DFT results

tetragonal Ga10S8Se12Zn5 (I-4, tetragonal) by r2SCAN+rVV10 -> bulk modulus 52 GPa
Ni4Zn3Sn (C2/m) by DFT-r2SCAN -> energy of formation -0.2 eV per atom
trigonal lead zirconium nitride (Pb6Zr15N10) (P-3m1, trigonal) by DFT-r2SCAN -> net moment 0.0 μB per atom
Sc2Ni9Ir (P-6m2) by DFT-r2SCAN -> energy of formation -0.3 eV per atom
Bi12In19ReO48 (C2) by r2SCANh -> volume 15 Å³ per atom
tetragonal cesium tantalum nitride (CsTaN2) (I-42d, tetragonal), (100) face by r2SCAN+rVV10 -> surface energy 1.8 J/m²
hexagonal Sc-Ir compound Sc5Ir3 (P63/mcm, hexagonal) by DFT-r2SCAN -> volume 19 Å³ per atom
monoclinic barium bismuth oxide (Ba8Bi2O11) (P21/c, monoclinic) by DFT-r2SCAN -> energy of formation -2.4 eV per atom
monoclinic AsCd2P3Si2 (C2, monoclinic) by DFT-r2SCAN -> energy of formation -0.3 eV per atom
tetragonal Mn-Al-Bi compound Mn4AlBi4 (I4/m, tetragonal) by DFT-r2SCAN (remark: with spin-orbit coupling) -> energy above competing phases 105 meV/atom
cubic hafnium zirconium nitride (HfZr3N4) (Pm-3m, cubic) by DFT-r2SCAN -> mean surface energy of the equilibrium shape 1.65 J/m², share of the equilibrium shape on its main form of face 95 %, flatness of the equilibrium shape 1, elongation of the equilibrium shape 1, sphericity of the equilibrium shape 0.82, formation energy of a 5 nm particle -1.742 eV per atom
orthorhombic AsB4P3(010) surface (Pmn21, orthorhombic) by DFT-r2SCAN -> ionization potential 5.0 eV